DFT results

Crystal; Symmetry; Case; Method; G₀W₀(HSE06) fundamental gap [eV]; Spin-conserving Eg^dir (G0W0/HSE06) [eV]; Splitting between majority- and minority-spin conduction band edges in HSE06-based G0W0 [eV]; Splitting between majority- and minority-spin valence band edges in HSE06-based G0W0 [eV]
VSb2O6; P-31m; start: HSE06; G0W0@HSE06; 2.05; 2.06; 0.00; 0.00
FeMo3O6; R3; start: HSE06; G0W0@HSE06; 1.77; 1.79; 0.00; 0.00
Co5O4(AsO4); F-43m; start: HSE06; G0W0@HSE06; 2.31; 2.47; 0.39; 0.07
CuMgMnGaO4; I-4; start: HSE06; G0W0@HSE06; 1.79; 1.86; 0.00; 0.00
MgHgNi2O4; P-3m1; start: HSE06; G0W0@HSE06; 2.17; 2.39; 0.00; 0.00
CdNi3XeO8; R-3m; start: HSE06; G0W0@HSE06; 3.34; 3.35; 0.00; 0.00
CuCd4O5; P-1; start: HSE06; G0W0@HSE06; 1.74; 1.78; 0.00; 0.00
CuMn(CO3)2; P-1; start: HSE06; G0W0@HSE06; 4.33; 4.37; 2.56; 1.07
CuCd3O4; P-4m2; start: HSE06; G0W0@HSE06; 1.27; 1.83; 0.00; 0.00
Ni3BBrO8; R-3m; start: HSE06; G0W0@HSE06; 3.50; 3.54; 0.00; 0.00
Ta2VO6; P42/mnm; start: HSE06; G0W0@HSE06; 1.50; 1.50; 0.00; 0.00
ZnFeO2; Fdd2; start: HSE06; G0W0@HSE06; 1.28; 1.48; 0.00; 0.00